Simulation summary

Pb$_4$H$_6$Cl$_{10}$Si$_4$ (P-1, triclinic), uniaxial [100] strain of -1.2% / rVV10 (remark: doubtful) / hole effective mass m$_h$* harmonically averaged over directions 4.426 m_0
RbNaGeF$_6$ (P312, trigonal) / DFT-HSE06 / formation energy from the elements -2.85 eV atom⁻¹
Mn$_2$Co$_4$AlGe (P4/mmm, tetragonal), uniaxial [001] strain of +3%, laterally clamped / PET-OMat-S (machine-learned potential) / total energy per atom referenced to zero strain 9.158 meV atom⁻¹ / σ (uniaxial, tension positive) 8.010 GPa
Eu2AgAuAs2 (P-6m2) / N12 / net magnetic moment μ 2.33 μB/atom
Li$_{14}$MnCuO$_9$ (P3, trigonal), +2% isotropic strain within the (0001) plane / DFT-PBEsol / computed band gap 0.00 eV
NiZrO$_3$ (R-3, rhombohedral) / rigid-ion Morse (force field) (remark: without LO-TO splitting) / highest Γ-point phonon frequency 789 1/cm
aluminum diboride (P6/mmm, hexagonal), uniaxial [11-20] strain of +2% / DFT-r2SCAN / V/N 8.6 A^3/atom
PtSn$_4$ (Ccce, orthorhombic), uniaxial [100] strain of +1% / HSE12 / mean density of states in a window of roughly ±0.2 eV centred on E$_F$ 0.212 states/eV per atom / total energy per atom referenced to zero strain 1.043 meV atom⁻¹ / σ (uniaxial, tension positive) 1.471 GPa